crystal	theory	remark	activation barrier from the separately adsorbed reactants [eV]
the reaction CCHCHCCCHO* + O* → CCHCHCCCO* + OH* on Mo(111)	rev-vdW-DF2	this method missed its lab check	1.35
reaction Ru(MeCp)* + O* → Ru* + cyclo[C(CH3)(O)CHCHCHCH]* on Ru(0001)	RPBE//rev-vdW-DF2	only an estimate, as no saddle converged	2.45